Calculated properties

Compound  Case  Functional  Remark  ΔE_des [eV]
otherwise H-covered diamond(110)  reaction SiH3* → SiH3(g) (desorption of a radical) at a surface C atom, a neighbouring C bears H, 1.07 nm² cell  r2SCAN+rVV10  not checked against measurements  2.64